## GaN(0001) with 75% of the surface Ga atoms terminated by OH and 25% by H<sub>2</sub>O, after replacement of 1.0 OH/nm² with Cl, reaction OH(surface) + HCl(g) → Cl(surface) + H2O(g), surface unit cell of 1.05 nm²
RPBE//r²SCAN+rVV10 results
remark: not checked against measurements; the polar slab has an unscreened field; the starting surface has a lower form
average ΔE of reaction over the coverage range from zero to the present coverage: -0.48 eV

## amorphous InGaZnO4 of low density (4.75 g/cm³), O atom (bonded to 2 In and 1 Ga; 3.57 Å from the defect) at an O vacancy (charge 0; the missing O was bonded to 3 In; nearest metals In at 1.8 Å, In at 1.9 Å, In at 2.3 Å, Ga at 3.2 Å and Zn at 3.6 Å)
r2SCAN results
remark: not checked against measurements; a learned potential made the glass; with the core hole its sign may differ
O 1s XPS binding energy shift (initial-state approximation) referenced to the mean of all O sites in the defect-free film: -0.04 eV
initial-state chemical shift of the O 1s XPS binding energy from the same atom's defect-free value: -0.12 eV

## a-Si:H with 10 at.% H (H<sub>12</sub>Si<sub>108</sub> model), reaction Si-Si + HF → Si-F + H-Si of one molecule with one Si-Si bond, at one 2.45 Å bond selected for its low-energy transition state, attacked Si coordinated to 4 Si, leaving Si to 4 Si at 102°, 114° and 118° to that bond
r²SCAN on r²SCAN+rVV10 geometries results
remark: the same calculation in r2SCAN+rVV10 missed its lab check on reaction energies; a learned potential made the glass; some cells of the glass have a lower form
E(product) − E(empty glass) − E(free molecule): -0.72 eV

## PtAl2 in Fm-3m, (331) surface, outer planes as cut: Al/Pt/Al/Al at depths of 0.0/0.3/0.7/1.4 Å
r²SCAN+rVV10//rev-vdW-DF2 results
remark: not checked against measurements
work function φ: 4.52 eV

## Co vacancy on Si-terminated fluorite CoSi2(311), most stable bulk-truncated termination
r2SCAN results
remark: this method missed its lab check on pure metals' adatoms; a lower path may exist; a lower form of the defect may exist; may depend on the cell's size; this ideal face wouldn't be stable in equilibrium
migration energy along [0-11]: 1.19 eV

## Rh<sub>5</sub>B<sub>4</sub> in #194
RPBE//rev-vdW-DF2 results
remark: not checked against measurements; has imaginary modes
Gibbs free energy of formation at 200 °C (harmonic approximation): -0.411 eV per atom
Gibbs free energy of formation at 300 °C (harmonic approximation): -0.416 eV per atom
Gibbs free energy of formation at 400 °C (harmonic approximation): -0.421 eV per atom

## gaseous NiCl2(C2H4)⁺, doublet, rearranged, cation of: dichloro(ethylene)nickel
ωB97X-D3(BJ) results
distance between the closest pair of nickel and chlorine atoms: 2.020 Å
distance between the closest pair of nickel and carbon atoms: 1.955 Å

## Rh (metallic rhodium) in #225, fully relaxed (001)[100] shear deformation
r2SCAN results
change in volume when sheared to 1.4% strain: 0.0 %
change in volume when sheared to 3.5% strain: 0.1 %
change in volume when sheared to 7% strain: 0.5 %
change in volume when sheared to 10.5% strain: 1.1 %
change in volume when sheared to 12.2% strain: 1.4 %
change in volume when sheared to 14% strain: 1.8 %